Calculated properties

compound & symmetry & method & result \\
\hline
OsRb₃Cs₂O₆ & C2/m, no. 12 & DFT (r2SCAN) & field gradient Vzz (Os) 20.0 ×10²¹ V/m²; field gradient's asymmetry (Os) 0.11 \\
IrTa₂Ti & P4₂/mmc, no. 131 & DFT (r2SCAN) & field gradient Vzz (Ir) -7.51 ×10²¹ V/m²; field gradient's asymmetry (Ir) 0.79; quadrupole coupling size (Ir) 148 MHz; highest NQR line (Ir) 81.4 MHz \\
NbRuPt & Cmcm & DFT (r2SCAN) & field gradient Vzz (Ru) 0.41 ×10²¹ V/m²; field gradient's asymmetry (Ru) 0.60 \\
AgPtSc & Cmcm, no. 63 & DFT (r2SCAN) & field gradient Vzz (Pt) 16.6 ×10²¹ V/m²; field gradient's asymmetry (Pt) 0.52 \\
Bi₂Ir & P2₁/c, no. 14 & r2SCAN+rVV10 & field gradient Vzz (Ir) 11.3 ×10²¹ V/m²; field gradient's asymmetry (Ir) 0.49; quadrupole coupling size (Ir) 223 MHz; highest NQR line (Ir) 116 MHz \\
Sn₃Au₄ & I4̄3d, no. 220 & DFT (r2SCAN) & field gradient Vzz (Au) 4.67 ×10²¹ V/m²; field gradient's asymmetry (Au) 0.00; quadrupole coupling size (Au) 61.7 MHz; highest NQR line (Au) 30.9 MHz \\
Cu₂PtSr₂ & Immm, no. 71 & DFT (r2SCAN) & field gradient Vzz (Pt) -30.5 ×10²¹ V/m²; field gradient's asymmetry (Pt) 0.04 \\
Sc4IrAg & F-43m & DFT (r2SCAN) & field gradient Vzz (Ir) 23.8 ×10²¹ V/m²; field gradient's asymmetry (Ir) 0.00; quadrupole coupling size (Ir) 469 MHz; highest NQR line (Ir) 234 MHz \\